DFT results

| Compound | Symmetry | Case | Theory | Result |
|---|---|---|---|---|
| Pt2 Si3 | P63/mmc | - | r2SCAN-L | mean atomic volume 16 Å³ per atom |
| Mn1 Na2 O4 Sn1 | P2/m | magnetic moments reversed on every other (010) plane | r2SCAN | highest spin magnetic moment among all atomic sites 4.507 μB; energy difference ΔE with respect to the ferromagnetically initialised state -9.76 meV per Mn atom |